Calculated properties

formula; symmetry; system; observed; method; remark; result
Ni3Al; Cmmm; -; -; rSCAN; doubtful: it includes the strain energy of another functional's geometry; energy relative to the Pm-3m phase 85.66 meV per atom
LaSb; P4/mmm; -; -; PET-OMat-S (machine-learned potential); -; energy relative to the Pm-3m phase -52.94 meV per atom
CdAg3; C2/m; -; -; PET-OMAD-S (machine-learned potential); -; energy relative to the Pm-3m phase 12.49 meV per atom
CsMgF3; Pm-3m; started as P4/mbm; -; PET-MAD-S 1.6 (machine-learned potential); -; energy relative to the Pm-3m phase 0.00 meV per atom
Pd3Al; I4/mmm; -; -; LDA; doubtful: it includes the strain energy of another functional's geometry; energy relative to the Pm-3m phase 6.78 meV per atom
cubic SrHfO3; -; Pmmm prior to relaxation; -; LDA; doubtful: it includes the strain energy of another functional's geometry; energy relative to the Pm-3m phase 0.02 meV per atom
NbAl3; Pmm2; -; -; HSE06; doubtful: it includes the strain energy of another functional's geometry; energy relative to the Pm-3m phase 19.03 meV per atom
Si-II; -; -; -; PET-OMAD-S (machine-learned potential); doubtful: it includes the strain energy of another functional's geometry; energy relative to the Pm-3m phase -56.13 meV per atom
KTaO3; Pm-3m; started as P4mm; Poisson's ratio 0.27, Debye temperature 594 K (cubic perovskite, from elastic constants, low-temperature limit); WC; -; "energy relative to the Pm-3m phase 0.00 meV per atom; Poisson's ratio νH in the Hill approximation 0.238; isotropic aggregate VP 7.304 km s⁻¹; aggregate shear-wave velocity VS 4.281 km s⁻¹; θD^el 605.4 K"
PbHfS3; R3m; -; -; PET-OMat-S (machine-learned potential); -; energy relative to the Pm-3m phase -112.2 meV per atom